Computed values

- BaSi2O2N2(0 1 0) surface in Pbcn, N termination above Si: DFT-r2SCAN outer atoms move out from slab middle (N) -0.03 Å
- Ir4Fe(1 1 0) surface in I4/m, a half-occupied layer of Fe termination above Ir: DFT-r2SCAN outer atoms move out from slab middle (Fe) -0.23 Å
- hexagonal perovskite Ta4Ba5O15(10-10) surface, a half-occupied layer of O termination above Ba2TaO2: DFT-r2SCAN outer atoms move out from slab middle (O) 0.36 Å
- Sc4YO(1 0 0) surface in Cmcm, Sc4YO termination above Sc4YO: DFT-r2SCAN outer atoms move out from slab middle (Y) 0.39 Å, outer atoms move out from slab middle (O) -0.11 Å
- AlPd2(2 1 0) surface in Pnma, PdAl termination above Pd: DFT-r2SCAN outer atoms move out from slab middle (Al) -0.14 Å, outer atoms move out from slab middle (Pd) -0.08 Å
- AgSmAs2(1 1 2) surface in P4/nmm, As termination above Sm: DFT-r2SCAN outer atoms move out from slab middle (As) 0.15 Å
- MnSmCsSe3(0 2 1) surface in Cmcm, a half-occupied layer of Sm termination above Se: r2SCAN+rVV10 outer atoms move out from slab middle (Sm) -0.38 Å
- AlZnON(0 1 0) surface in Pmc2_1, O termination above Al: DFT-r2SCAN outer atoms move out from slab middle (O) -0.12 Å
- La3CS2 in Fddd, (001) surface, ending in half a plane of La2S2 over S, C, 2 La, 2 La, C, S and La2S2: DFT-r2SCAN outer atoms move out from slab middle (La) -0.36 Å, outer atoms move out from slab middle (S) -0.09 Å
- TaTiFeO6(1 1 0) surface in P4_2nm, 3 O termination above Fe2Ti2Ta2O6: r2SCAN+U outer atoms move out from slab middle (O) 0.02 Å
- SmSbTe(1 0 0) surface in P4/nmm, a half-occupied layer of SmSbTe termination above SmSbTe: r2SCAN+rVV10 outer atoms move out from slab middle (Sm) -0.38 Å, outer atoms move out from slab middle (Sb) -0.11 Å, outer atoms move out from slab middle (Te) 0.10 Å
- Pd7Mn(1 1 0) surface in Cmmm, a half-occupied layer of Pd termination above Pd, Pd, Pd and Mn: DFT-r2SCAN outer atoms move out from slab middle (Pd) -0.20 Å
- AlIrTiMg(1 1 0) surface in F-43m, AlIrTiMg termination above AlIrTiMg: DFT-r2SCAN outer atoms move out from slab middle (Mg) 0.82 Å, outer atoms move out from slab middle (Ir) -0.21 Å, outer atoms move out from slab middle (Al) -0.02 Å, outer atoms move out from slab middle (Ti) -0.09 Å
- CuTmAs2(1 0 2) surface in P4/nmm, CuAs termination above Tm: DFT-r2SCAN outer atoms move out from slab middle (As) 0.04 Å, outer atoms move out from slab middle (Cu) -0.35 Å
- AuScGe(10-10) surface in P6_3mc, a half-occupied layer of Sc termination above AuGe: DFT-r2SCAN outer atoms move out from slab middle (Sc) -0.50 Å
- antiperovskite BiCa3N(1 1 0) surface in Pm-3m, a half-occupied layer of Ca termination above CaBiN: DFT-r2SCAN outer atoms move out from slab middle (Ca) -0.42 Å
- Ta2O5(0 0 1) surface in C2, O termination above Ta: DFT-r2SCAN outer atoms move out from slab middle (O) -0.26 Å
- PrAsSe(1 0 0) surface in P4/nmm, PrAsSe termination above PrAsSe: DFT-r2SCAN outer atoms move out from slab middle (Pr) -0.14 Å, outer atoms move out from slab middle (As) -0.11 Å, outer atoms move out from slab middle (Se) 0.23 Å
- Rb7Au5O2 in Immm, (101) surface, ending in half a plane of Rb over Au: DFT-r2SCAN outer atoms move out from slab middle (Rb) -0.30 Å
- FeHo2C4(1 1 0) surface in Ibam, Ho termination above C: DFT-r2SCAN outer atoms move out from slab middle (Ho) -0.24 Å
- Ba3P2O8(01-12) surface in R-3m, BaO termination above O: DFT-r2SCAN outer atoms move out from slab middle (Ba) -0.23 Å, outer atoms move out from slab middle (O) 0.10 Å
- Bi2TlCl7(1 0 0) surface in P-1, Cl termination above Tl and Cl: r2SCAN+rVV10 outer atoms move out from slab middle (Cl) 0.07 Å
- PtNi2(1 0 0) surface in C2/m, NiPt termination above 2 Ni: DFT-r2SCAN outer atoms move out from slab middle (Pt) -0.02 Å, outer atoms move out from slab middle (Ni) -0.07 Å
- rock-salt HgSe(2 1 0) surface, a half-occupied layer of HgSe termination above HgSe: DFT-r2SCAN outer atoms move out from slab middle (Hg) -0.12 Å, outer atoms move out from slab middle (Se) 0.04 Å